{"compound": "ordered Ga0.25Al0.75P", "space_group": "#215", "system": "magnesium incorporated on the aluminum sublattice (MgAl), atomically ordered alloy", "method": "DD-RSH-CAM", "shortest Mg–P bond length, q = 0 [Å]": 2.45, "off-center distance of the Mg dopant, charge state 0 [Å]": 0.03}